r2SCAN meta-GGA run on La3Cu4Ge4 [Immm], (107) surface (remark: on (107), nearest to Cu and Ge) finished: adsorption energy ΔE_ads of H2 dissociated into neighboring fragments, calculated with r2SCAN = -1.01 eV